At the AMSET without the carriers' screening of phonons (r2SCAN's bands fitted to HSE06's, with spin-orbit coupling) level, MgAg2SiSe4 (I-42m, No. 121) shows a fraction of electron scattering due to polar phonons in the pure crystal at 600 K of 92 %, a ratio of the maximum n-type power factor along the best axis to the worst-axis power factor at the same carrier concentration (AMSET, 600 K) of 1.1, an n-type PF_max at 600 K (AMSET, best axis) of 4.9 μW/(cm K²), a σ (AMSET, n_e = 10¹⁹ cm⁻³, T = 600 K) of 133 S/cm and an electron drift mobility μ computed using AMSET at a carrier density of 10¹⁹ cm⁻³ and 600 K of 83 cm²/(V s).
According to AMSET without the carriers' screening of phonons (r2SCAN's bands fitted to HSE06's, with spin-orbit coupling), BeAg2GeTe4 (I-4, No. 82) (temperature: 600, bands: hse06, carriers: electrons, doping: 19) has a fraction of electron scattering due to polar phonons in the pure crystal at 600 K of 83 %, a polar optical phonon scattering rate of electrons in the pure crystal at 600 K of 34.3 per ps and an n-type Seebeck coefficient S (10¹⁹ cm⁻³, 600 K, AMSET) of -301 μV/K.
According to AMSET without the carriers' screening of phonons (r2SCAN's bands fitted to HSE06's, with spin-orbit coupling), ordered Mg0.5Cd0.5Sb2 (F222, No. 22) (temperature: 600, bands: hse06, carriers: electrons, doping: 19) has a fraction of electron scattering due to polar phonons in the pure crystal at 600 K of 82 %, a polar optical phonon scattering rate of electrons in the pure crystal at 600 K of 36.6 per ps, a σ (AMSET, n_e = 10¹⁹ cm⁻³, T = 600 K) of 239 S/cm and an n-type Seebeck coefficient S (10¹⁹ cm⁻³, 600 K, AMSET) of -224 μV/K.
At the AMSET without the carriers' screening of phonons (r2SCAN's bands fitted to HSE06's, with spin-orbit coupling) level, SnGa2In2Te4 (C2, No. 5) (temperature: 600, bands: hse06, carriers: electrons, doping: 19) shows a fraction of electron scattering due to polar phonons in the pure crystal at 600 K of 91 %, a polar optical phonon scattering rate of electrons in the pure crystal at 600 K of 35.3 per ps, a σ (AMSET, n_e = 10¹⁹ cm⁻³, T = 600 K) of 283 S/cm and an n-type Seebeck coefficient S (10¹⁹ cm⁻³, 600 K, AMSET) of -202 μV/K.
According to AMSET without the carriers' screening of phonons (r2SCAN's bands fitted to HSE06's, with spin-orbit coupling), In3AsSe6 (P-1, No. 2) has a fraction of electron scattering due to polar phonons in the pure crystal at 600 K of 98 %, a ratio of the maximum n-type power factor along the best axis to the worst-axis power factor at the same carrier concentration (AMSET, 600 K) of 2.5, an n-type PF_max at 600 K (AMSET, best axis) of 10.2 μW/(cm K²), a σ (AMSET, n_e = 10¹⁹ cm⁻³, T = 600 K) of 48 S/cm and an electron drift mobility μ computed using AMSET at a carrier density of 10¹⁹ cm⁻³ and 600 K of 30 cm²/(V s).
According to AMSET without the carriers' screening of phonons (r2SCAN's bands fitted to HSE06's, with spin-orbit coupling), AgCdInS3 (Cm) has a fraction of electron scattering due to polar phonons in the pure crystal at 600 K of 93 %, a ratio of the maximum n-type power factor along the best axis to the worst-axis power factor at the same carrier concentration (AMSET, 600 K) of 1.1, an n-type PF_max at 600 K (AMSET, best axis) of 4.4 μW/(cm K²), a σ (AMSET, n_e = 10¹⁹ cm⁻³, T = 600 K) of 125 S/cm and an electron drift mobility μ computed using AMSET at a carrier density of 10¹⁹ cm⁻³ and 600 K of 78 cm²/(V s).
According to AMSET without the carriers' screening of phonons (r2SCAN's bands fitted to HSE06's, with spin-orbit coupling), MgSnSb2 (I-42d) (temperature: 600, bands: hse06, carriers: electrons, doping: 19) has a fraction of electron scattering due to polar phonons in the pure crystal at 600 K of 84 %, a polar optical phonon scattering rate of electrons in the pure crystal at 600 K of 18.1 per ps and an n-type Seebeck coefficient S (10¹⁹ cm⁻³, 600 K, AMSET) of -245 μV/K.
At the AMSET (r2SCAN's bands fitted to HSE06's, with spin-orbit coupling) level, HgCu2SiTe4 (I-4, No. 82) (temperature: 600, bands: hse06, carriers: electrons, doping: 19) shows a fraction of electron scattering due to polar phonons in the pure crystal at 600 K of 87 %, a polar optical phonon scattering rate of electrons in the pure crystal at 600 K of 44.1 per ps and an n-type Seebeck coefficient S (10¹⁹ cm⁻³, 600 K, AMSET) of -265 μV/K.
At the AMSET without the carriers' screening of phonons (r2SCAN's bands fitted to HSE06's, with spin-orbit coupling) level, InRbSb4 (C2, No. 5) (temperature: 600, bands: hse06, carriers: electrons, doping: 19) shows a fraction of electron scattering due to polar phonons in the pure crystal at 600 K of 83 %, a polar optical phonon scattering rate of electrons in the pure crystal at 600 K of 77.7 per ps, a σ (AMSET, n_e = 10¹⁹ cm⁻³, T = 600 K) of 47 S/cm and an n-type Seebeck coefficient S (10¹⁹ cm⁻³, 600 K, AMSET) of -463 μV/K.
According to AMSET without the carriers' screening of phonons (r2SCAN's bands fitted to HSE06's, with spin-orbit coupling), BiSbTe3 (C2/m, No. 12) (temperature: 600, bands: hse06, carriers: electrons, doping: 19) has a fraction of electron scattering due to polar phonons in the pure crystal at 600 K of 90 %, a polar optical phonon scattering rate of electrons in the pure crystal at 600 K of 68.9 per ps, a σ (AMSET, n_e = 10¹⁹ cm⁻³, T = 600 K) of 180 S/cm and an n-type Seebeck coefficient S (10¹⁹ cm⁻³, 600 K, AMSET) of -284 μV/K.
According to AMSET without the carriers' screening of phonons (r2SCAN's bands fitted to HSE06's, with spin-orbit coupling), Cu2BaGeSe4 (P3121, No. 152) has a fraction of electron scattering due to polar phonons in the pure crystal at 600 K of 91 %, a ratio of the maximum n-type power factor along the best axis to the worst-axis power factor at the same carrier concentration (AMSET, 600 K) of 1.4, an n-type PF_max at 600 K (AMSET, best axis) of 11.7 μW/(cm K²), a σ (AMSET, n_e = 10¹⁹ cm⁻³, T = 600 K) of 42 S/cm and an electron drift mobility μ computed using AMSET at a carrier density of 10¹⁹ cm⁻³ and 600 K of 26 cm²/(V s).
At the AMSET without the carriers' screening of phonons (r2SCAN's bands fitted to HSE06's, with spin-orbit coupling) level, GeAsSe (Pnna) shows a fraction of electron scattering due to polar phonons in the pure crystal at 600 K of 89 %, a ratio of the maximum n-type power factor along the best axis to the worst-axis power factor at the same carrier concentration (AMSET, 600 K) of 1.3, an n-type PF_max at 600 K (AMSET, best axis) of 14.7 μW/(cm K²), a σ (AMSET, n_e = 10¹⁹ cm⁻³, T = 600 K) of 51 S/cm and an electron drift mobility μ computed using AMSET at a carrier density of 10¹⁹ cm⁻³ and 600 K of 32 cm²/(V s).